Calculated properties

NbN (P-6m2), Li migration by the interstitial mechanism by r²SCAN => Bader charge of Li (in the lowest state) 0.76 e, magnetic moment of Li (in the lowest state) 0 μB, relaxation volume (in the lowest state) 6.3 Å³, shortest Li-N distance (in the lowest state) 1.75 Å
(0001) surface of β-Si3N4 bearing 6.0 NH2 and 6.0 NH per square nanometer, band of the antisymmetric N-H stretch of weakly hydrogen-bonded NH2 bonded to Si (one mode per cell) at the reacting site after the step N-H* + Hf(NMe2)4 → N-Hf(NMe2)3* + HNMe2, in-plane cell area of 1.5 nm² by r2SCAN+rVV10 (remark: such values missed their lab check in r2SCAN+rVV10; the product may have lower forms) => harmonic wavenumber 3598 cm-1, harmonic wavenumber with D in place of H 2652 cm-1
HZO (HfZrO4) (Pc), manganese dopant on a hafnium site (MnHf), polar orthorhombic phase, Hf and Zr in alternate (001) planes, charge -1, spin 2, about C1 symmetry, nucleus: Zr with 7 O at 2.04 to 2.25 Å, 3.37 Å from the atom with the most spin by r2SCAN on HSE06 geometries (remark: hardly checked against measurements for such a metal; the isotropic part is numerically unsure by about 3 MHz; the isotropic part lacks core polarization; in a test radical the isotropic part was over 25% off the all-electron value) => isotropic ⁹¹Zr hyperfine coupling a -1.61 MHz
Ti–N hydrolysis step in wet etching of surface-oxidized titanium nitride by pure water (Ti(OH)3-NHTi(OH)3 cluster), neat H₂O, hydrolytic route, 3 added explicit H₂O by PBE0-D3(BJ)/SMD//B3LYP-D4 (remark: this method missed its lab check; includes the metal's uptake of water; the metal may hold too few waters; forms with a further bridge, which can be much lower, were left out) => Gibbs energy of the transition state relative to the separated reactants (Ti-N breaks, 25 °C) 5.6 kJ/mol, Gibbs energy of the product complex relative to the separated reactants (25 °C) -67.4 kJ/mol
Ge(110) with one H bonded to every outermost Ge atom, etch step Br2(g) → Br (held as an anion, near the surface but with no covalent bond to it) + Br (on the site's own Ge and its neighbour Ge), with the surface's Ge-Ge (the named bond) parted (the first reaction of Br2 near the Ge-Ge chain bond of (*Ge)(*GeH)2GeBr), surface area of 1.36 nm² per cell by r2SCAN+rVV10 => Br-Br distance at the transition state (a bond that the reaction breaks) 2.63 Å, lower bound on the transition state's imaginary frequency 24 cm-1
amorphous InGaZnO_x (In/Ga/Zn molar ratio 3/1/1), O atom (bonded to 2 In, 1 Ga and 1 Zn; 2.88 Å from the defect) at an O vacancy (charge +2; the missing O was bonded to 3 In and 1 Zn; nearest metals Zn at 2.1 Å, In at 2.3 Å, In at 2.4 Å, In at 2.6 Å and Ga at 3.8 Å) by r²SCAN (remark: such values missed their lab check; a learned potential made the glass) => quadrupole coupling C_Q of ¹⁷O 3.41 MHz, field-gradient asymmetry η 0.86
amorphous In-Ga-Zn oxide (In:Ga:Zn = 1:4:1), Ga atom (bonded to 4 O at 1.82 to 1.86 Å) (the 2nd highest in coupling of 3 such), defect-free, quenched sample 3 by HSE06 on r2SCAN geometries (remark: such values missed their lab check; a learned potential made the glass) => quadrupole coupling C_Q of ⁷¹Ga 16.7 MHz
wet-etch step in which OH⁻(aq) cleaves the Si-Si bond of Si(OH)3-Si(OH)3 (cluster model of Si), 3 added explicit waters, c(etchant) = 1 mol/L, along the associative path by LC-ωPBE-D3(BJ)/SMD//B3LYP-D4 (remark: this method missed its lab check; B3LYP-D4 and ωB97M-V disagree, so the saddle may be misplaced) => Gibbs energy barrier at 25 °C (largest rise from the reactants or any minimum reached first) 65.6 kJ/mol, log10 of the Eyring rate per bond in s⁻¹ (25 °C, 1 mol/L of etchant) 1.3
elemental silver (Ag) (Fm-3m), C trapped at a vacancy, carbon with 6 Ag in its first coordination shell by r2SCAN+rVV10 on rescaled r2SCAN geometries (remark: not checked against measurements; a site further from the vacancy may bind it more) => binding energy of interstitial C to the vacancy (positive if they attract, without zero-point energy) 0.05 eV, binding energy of interstitial C to the vacancy (positive if they attract, with zero-point energy from r2SCAN) 0.05 eV
amorphous indium zinc oxide with an atomic In:Zn ratio of 1:5, O atom (bonded to 1 In and 3 Zn; to 1 In and 4 Zn without the defect; 3.26 Å from the defect) at interstitial H (charge -1; as a hydroxyl; nearest metals Zn at 2.3 Å, Zn at 2.3 Å, Zn at 2.6 Å, In at 2.6 Å and In at 2.6 Å) by HSE06 on r2SCAN geometries (remark: such values missed their lab check; a learned potential made the glass; metals trap two of the electrons, and in HSE06 such forms are almost never as stable as charge +1) => quadrupole coupling C_Q of ¹⁷O -2.66 MHz
SiO2(101) (α-cristobalite, 4.9 OCH3 nm⁻²), Si atom (in Cl3Si; bonded to 3 Cl, and to O of the surface) of reacted SiCl4 (split into Cl3Si (on O) and CH3Cl (with CH3 from the slab, with no bond to the surface)), adsorbate coverage of 0.61 per nm² by r2SCAN on r2SCAN+rVV10 geometries (remark: other products may be lower) => Bader charge of Si (ground state) 3.01 e, Bader charge of Si (with the core hole, counting its charge) 2.68 e, adsorbate's gain of Bader electrons with the core hole (which overstates the charge transfer) 0.22
α-gallium(III) nitride, cadmium dopant on a gallium site adjacent to a gallium vacancy (CdGa–VGa), total spin moment of 0 μB in the 0 charge state and 1 μB in the -1 charge state, with a metastable structure in the -1 charge state by r²SCAN (remark: the same atoms are lower as another defect; a lower electronic state was found; such values missed their lab check) => relaxation energy (charge 0, from the geometry of charge -1) 0.76 eV, Huang Rhys factor (charge 0, from the geometry of charge -1) 23, effective phonon energy (charge 0, along the 0/-1 configuration coordinate) 29 meV, relaxation energy (charge -1, from the geometry of charge 0) 0.87 eV, Huang Rhys factor (charge -1, from the geometry of charge 0) 29, effective phonon energy (charge -1, along the 0/-1 configuration coordinate) 27 meV
bare ZrN(100) surface, ordered monolayer of the carboxylic acid C11H5F17O2 (R-COOH → RCOO* + ½ H2, R = 1H,1H,2H,2H-perfluorodecyl), molecular coverage 3.82 nm⁻², 2 per periodic cell by BEEF-vdW on rev-vdW-DF2 geometries (remark: this kind of calculation missed its lab check; such changes were mostly too negative) => change in work function on coating 2.24 eV
amorphous indium gallium oxide with an atomic In:Ga ratio of 1:1, In atom (bonded to 6 O; 2.64 Å from the defect) at an O vacancy holding two H (charge +2; as one H on metal and a hydroxyl; the missing O was bonded to 2 In and 1 Ga; nearest metals Ga at 1.8 Å, In at 2.3 Å, In at 2.9 Å, In at 3.7 Å and Ga at 3.7 Å) by r²SCAN (remark: such values missed their lab check, which had only other elements; a learned potential made the glass) => quadrupole coupling C_Q of ¹¹⁵In -212 MHz, field-gradient asymmetry η 0.66
rutile TiO2 with 1 Pb for Ti and 2 Ta for Ti in 16 formula units, lowest arrangement found, stress-free, space group P1 by r2SCAN+rVV10 (remark: not checked against measurements; the rutile cell can't hold a distortion that may lower it) => effective coordination number of Ta 5.9, largest displacement of Ta from its ideal site 0.09 Å, mean bond length of Pb 2.312 Å, shortest bond of Pb 2.273 Å, effective coordination number of Pb 6, largest displacement of Pb from its ideal site 0.17 Å
the gas-phase protolysis Ta((CH3)3CN)(N(CH3)2)3 + HI → Ta((CH3)3CN)(N(CH3)2)2I + HN(CH3)2 by ωB97X-D3(BJ) => Ta-I distance (new bond in the first product) 2.68 Å, Ta-I Mayer bond order (new bond in the first product) 1.00, Hirshfeld charge on the Ta in the first product 0.58 e, H-N distance (new bond in the second product) 1.01 Å, H-N Mayer bond order (new bond in the second product) 0.98